Simulation summary

CoNiB$_2$ (space group Amm2), at 12 gigapascals by HSE06 hybrid DFT -> calculated band gap 0.00 eV
GaAl$_3$N$_3$P (space group Amm2), -0.5% uniaxial strain parallel to [010] by mBEEF -> volume per atom 12.6 Å^3/atom